Within rev-vdW-DF2, Rh(EtCp)(chd) adsorbed on Rh(211) precovered with 7.9 NH per nm² (1.78 nm² cell, chd: 1,3-cyclohexadiene) (remark: this method missed its lab check on clean surfaces) is found to have an adsorption energy (negative if bound) of -1.04 eV.
Within optB88-vdW//rev-vdW-DF2, Ru(cymene)(tmm) adsorbed on Ru(0001) precovered with 7.5 CO per nm² (1.59 nm² cell, cymene: p-cymene, tmm: trimethylenemethane) (remark: the same calculation in rev-vdW-DF2 missed its lab check on clean surfaces) is found to have an adsorption energy (negative if bound) of -1.84 eV and a change in adsorption energy from the clean surface (positive if weaker) of -0.10 eV.
Within HSE06-D3//r2SCAN+rVV10, NH2 on GaN(0001) with 0.75 F per top Ga atom (molecular adsorption, coverage 0.95 nm⁻²) (remark: not checked against measurements; the slab has an unscreened polarization field; a bond of the surface opens) is found to have an adsorption energy (negative if bound) of -2.04 eV.
SiMe3(OMe) adsorbed on Si(111), with one H on each top Si atom (coverage 0.87 per nm², intact) was studied in ωB97M-V//r2SCAN+rVV10 (remark: not checked against measurements), where its adsorption energy (negative if bound) equals -0.39 eV.
Within r2SCAN+rVV10//rev-vdW-DF2, adsorbed MoOCl4 on Mo(110) with preadsorbed CO at 5.3 per nm² (in-plane cell area 1.12 nm²) (remark: the same calculation in rev-vdW-DF2 missed its lab check on clean surfaces; a pose with a barely broken bond is lower; an adsorbed state may be short-lived; it may split as it lands) is found to have an adsorption energy (negative if bound) of -5.49 eV and a change in adsorption energy from the clean surface (positive if weaker) of 1.30 eV.
Within r2SCAN+rVV10, adsorbed pyridine on a clean GaSb(110) surface (molecular adsorption, coverage 0.63 nm⁻²) (remark: this method missed its lab check) is found to have an adsorption energy (negative if bound) of -1.32 eV.
CoCp2 adsorbed on Ge(100)-(2×1), with one OH and one H on each dimer, and every OH on the same side of the row (molecular adsorption, coverage 0.78 nm⁻²) was studied in r2SCAN+rVV10 (remark: not checked against measurements; the gap nearly closes, so it's sensitive to the cell and method), where its adsorption energy (negative if bound) equals -0.67 eV.
Si2Cl6/Si-terminated NbSi2(10-12) with an Br precoverage of 5.2 nm⁻² (in-plane cell area 1.53 nm²) was studied in r2SCAN+rVV10//rev-vdW-DF2 (remark: the same calculation in rev-vdW-DF2 missed its lab check on clean surfaces; the surface itself rearranges), where its adsorption energy (negative if bound) equals -0.57 eV and its change in adsorption energy from the clean surface (positive if weaker) equals -0.03 eV.
CH3 adsorbed on Ir(211) precovered with 12.8 F per nm² (1.09 nm² cell) was studied in optB88-vdW//rev-vdW-DF2 (remark: the same calculation in rev-vdW-DF2 missed its lab check on clean surfaces; the layer rearranges into a higher form than its reference, and a lower one may exist), where its adsorption energy (negative if bound) equals -1.94 eV and its change in adsorption energy from the clean surface (positive if weaker) equals 0.66 eV.
Within vdW-DF2, ZrCl4 on clean Ag(111) (molecular adsorption, coverage 0.87 nm⁻²) (remark: the same calculation in r2SCAN+rVV10 missed its lab check) is found to have an adsorption energy (negative if bound) of -0.39 eV.
Within optB88-vdW//rev-vdW-DF2, adsorbed CO2 on tetragonal WSi2(112) (Si termination, 12.9 O/nm² preadsorbed) (in-plane cell area 1.24 nm²) (remark: the same calculation in rev-vdW-DF2 missed its lab check on clean surfaces; the surface itself rearranges; the layer rearranges into a higher form than its reference, and a lower one may exist; may include a further rebuilding of the surface) is found to have an adsorption energy (negative if bound) of -0.92 eV and a change in adsorption energy from the clean surface (positive if weaker) of 0.04 eV.
TaCl5/Si-terminated TaSi2(10-12) with an Cl precoverage of 7.9 nm⁻² (in-plane cell area 1.53 nm²) was studied in rev-vdW-DF2 (remark: this method missed its lab check on clean surfaces; the surface itself rearranges; the layer rearranges into a lower form than its reference; may include a further rebuilding of the surface), where its adsorption energy (negative if bound) equals -0.42 eV.
Within rev-vdW-DF2//r2SCAN+rVV10, MoCl5 on amorphous HfO2 (6.7 F per nm²) (molecular adsorption, coverage 0.84 nm⁻²) (remark: not checked against measurements; partly dissociated, with a bond stretched by over 18%; one small patch, and a learned potential made the glass; the surface is metastable, as it has a lower form; a bond of the surface opens) is found to have an adsorption energy (negative if bound) of -1.31 eV.
SiMe3(NMe2) adsorbed on α-cristobalite SiO2(101) with 4.9 OCH3 per nm² (molecular adsorption, coverage 0.61 nm⁻²) was studied in rev-vdW-DF2//r2SCAN+rVV10 (remark: not checked against measurements; at best metastable, as a reacted form is lower in r2SCAN+rVV10), where its adsorption energy (negative if bound) equals -0.38 eV.
Within r2SCAN+rVV10//rev-vdW-DF2, MoI4 on the CH3-modified Mo3Si(110) slab (silicon termination, initial CH3 surface density 7.4 per nm²) (in-plane cell area 1.35 nm²) (remark: the same calculation in rev-vdW-DF2 missed its lab check on clean surfaces; the layer has a lower arrangement that the search missed) is found to have an adsorption energy (negative if bound) of -0.60 eV.
Within RPBE//rev-vdW-DF2, SiHCl3 on CoSi2(111), Si-terminated, precovered with iPr-dad (0.7 nm⁻²) (1.49 nm² cell, iPr-dad: 1,4-diisopropyl-1,4-diazabutadiene) (remark: the same calculation in rev-vdW-DF2 missed its lab check on clean surfaces) is found to have an adsorption energy (negative if bound) of 0.16 eV.
Within r2SCAN+rVV10//rev-vdW-DF2, AlH3(N(CH3)3) adsorbed on Al/Cu-terminated θ-CuAl2(101) (remark: the same calculation in rev-vdW-DF2 missed its lab check; a bond is so stretched that an adsorbate may be little more than its pieces) is found to have an adsorption energy (negative if bound) of -1.40 eV and a formation energy (against Al(s), CH4(g), NH3(g) and H2(g)) of 1.52 eV.
Within r2SCAN+rVV10//rev-vdW-DF2, SiH3CH3 adsorbed on Si-terminated IrSi(011) (axes b < a < c) precovered with 4.4 PF3 per nm² (in-plane cell area 1.57 nm²) (remark: the same calculation in rev-vdW-DF2 missed its lab check on clean surfaces) is found to have an adsorption energy (negative if bound) of -0.30 eV.
Within optB88-vdW//rev-vdW-DF2, Al(CH3)3 adsorbed on Al-terminated Al3Ta(110) precovered with 8.6 CH3 per nm² (1.4 nm² cell) (remark: the same calculation in rev-vdW-DF2 missed its lab check on clean surfaces; an adsorbed state may be short-lived; it may split as it lands; the layer has a lower arrangement that the search missed) is found to have an adsorption energy (negative if bound) of -0.65 eV.
Within rev-vdW-DF2, Al(CH3)3 on γ-TiAl(110), Al-terminated, precovered with I (6.6 nm⁻²) (in-plane cell area 1.37 nm²) (remark: this method missed its lab check on clean surfaces; the surface itself rearranges; may include a further rebuilding of the surface) is found to have an adsorption energy (negative if bound) of -0.53 eV.
adsorbed Cl2 on a bare β-Si3N4 (0001) surface (molecular adsorption, coverage 0.67 nm⁻²) was studied in r2SCAN+rVV10 (remark: not checked against measurements; the surface is metastable, as it has a lower form; at best metastable, as a reacted form is lower in r2SCAN+rVV10), where its adsorption energy (negative if bound) equals -1.23 eV.
Within rev-vdW-DF2, HI/Al-terminated Al3Ti(110) with an I precoverage of 6.4 nm⁻² (in-plane cell area 1.4 nm²) (remark: this method missed its lab check on clean surfaces; the layer has a lower arrangement that the search missed) is found to have an adsorption energy (negative if bound) of -0.28 eV.
Within r2SCAN+rVV10, CH4 on unpassivated TaC(100) (molecular adsorption, coverage 0.78 nm⁻²) (remark: this method missed its lab check) is found to have an adsorption energy (negative if bound) of -0.22 eV.
Within rev-vdW-DF2, NO on clean Cu(100) (molecular adsorption, coverage 0.99 nm⁻²) (remark: the same calculation in r2SCAN+rVV10 missed its lab check) is found to have an adsorption energy (negative if bound) of -1.41 eV.
Within r2SCAN+rVV10, atomic nitrogen adsorbate on unpassivated IrO2(110) (areal density of adsorbates: 0.83 nm⁻²) (remark: this method missed its lab check; the thin slab distorts; at best metastable, as a reacted form is lower in r2SCAN+rVV10; a bond of the surface opens) is found to have an adsorption energy (negative if bound) of -3.57 eV and an adsorption energy (against half a free N2 molecule) of 1.22 eV.
Within rev-vdW-DF2, H2 on the N(CH3)2-modified RuAl(100) slab (aluminum termination, initial N(CH3)2 surface density 3.7 per nm²) (in-plane cell area 1.07 nm²) (remark: this method missed its lab check on clean surfaces; the layer rearranges into a lower form than its reference) is found to have an adsorption energy (negative if bound) of -0.06 eV and a change in adsorption energy from the clean surface (positive if weaker) of -0.01 eV.
Ni(iPr-amd)2 adsorbed on Ni/Si-terminated NiSi(111) precovered with 0.6 iPr-amd per nm² (1.54 nm² cell, iPr-amd: N,N'-diisopropylacetamidinate) was studied in optB88-vdW//rev-vdW-DF2 (remark: the same calculation in rev-vdW-DF2 missed its lab check on clean surfaces; the surface itself rearranges), where its adsorption energy (negative if bound) equals -2.84 eV.
Within r2SCAN+rVV10, CoCp2 adsorbed on hydroxylated bixbyite Y2O3(111), with 3.1 bridging OH per nm² (molecular adsorption, coverage 0.52 nm⁻²) (remark: not checked against measurements) is found to have an adsorption energy (negative if bound) of -0.96 eV.
Within ωB97M-V//r2SCAN+rVV10, MeOH adsorbed on AlN(0001), with OH on three in four of the top Al atoms and H2O on the rest (molecular adsorption, coverage 1.00 nm⁻²) (remark: not checked against measurements; the slab has an unscreened polarization field; the surface is metastable, as it has a lower form) is found to have an adsorption energy (negative if bound) of -0.68 eV.
Within r2SCAN+rVV10, AsH3 adsorbed on hydroxylated β-Ga2O3(010), with 5.8 terminal OH and 5.8 bridging OH per nm² (coverage 0.73 per nm², intact) (remark: not checked against measurements) is found to have an adsorption energy (negative if bound) of -0.42 eV.
pyridine adsorbed on hydroxylated α-Al2O3(1-102), with 4.1 terminal OH and 4.1 bridging OH per nm² (coverage 0.82 per nm², intact) was studied in ωB97M-V//r2SCAN+rVV10 (remark: not checked against measurements), where its adsorption energy (negative if bound) equals -1.70 eV.
Within r2SCAN+rVV10, SiH2(NHtBu)2 adsorbed on bare TiN(111), ending in Ti (molecular adsorption, coverage 0.68 nm⁻²) (remark: this method missed its lab check; the slab's magnetism is unchecked; the slab's magnetism is probably much exaggerated; at best metastable, as a reacted form is lower in r2SCAN+rVV10) is found to have an adsorption energy (negative if bound) of -3.57 eV.